We ran r2SCAN+rVV10 on Ag (111)/BaO-ended cubic perovskite-type BaTiO3 (001) (remark: this method failed a lab check: a work of adhesion's change between two substrates) and found that its reversible work per unit area to separate the interface into two free surfaces is 0.600 J m⁻², its metal–substrate work of adhesion Wa (not exceeding 2σ_metal) is 0.600 J m⁻² and its contact angle is 121 degrees.
When NiAl (110) on a GaAs (110) substrate is calculated with r2SCAN+rVV10, the shortest film–substrate distance is 2.43 Å and the potential step due to the interface dipole is 0.352 eV.
We ran r2SCAN+rVV10 on Ca2Sn (100) on a ZnSiO3 (110) substrate, coincidence cell 2 and found that its work per unit area to separate the interface into two free surfaces is 1.53 J m⁻², its shortest film–substrate distance is 2.12 Å and its potential step due to the interface dipole is -1.60 eV.
When Ibam SiS2(100) on P42/mnm ZnF2(101) is calculated with r2SCAN+rVV10, the work per unit area to separate the interface into two free surfaces is 0.218 J m⁻², the shortest film–substrate distance is 2.77 Å and the potential step due to the interface dipole is -0.912 eV.